Computed values

Crystal & Space group & System & Functional & Remark & Result \\
\hline
HfPdNiGa & F-43m & - & rSCAN & - & electronic DOS in a window of about ±0.2 eV centered on the Fermi energy 0.602 states/eV per atom; average electron speed at the Fermi level 4.194 10⁵ m/s \\
Ca$_{2}$Ir$_{4}$ZnSn$_{3}$ & P$\bar{4}$m2, no. 115 & - & BLYP & doubtful: it includes the strain energy of another functional's geometry & heat of formation -0.4 eV per atom \\
Ag$_{4}$Co$_{3}$IrTe$_{8}$ & R$\bar{3}$m, no. 166 & -3% isotropic strain within the (0001) plane & PBEsol & - & volume per atom 24 A^3/atom \\
Pt$_{3}$Al & Pm$\bar{3}$m, no. 221 & +2% (111) biaxial strain, out-of-plane dimension fixed & HSE06 & - & electronic DOS in a window of about ±0.2 eV centered on the Fermi energy 0.518 states/eV per atom; average electron speed at the Fermi level 5.294 10⁵ m/s \\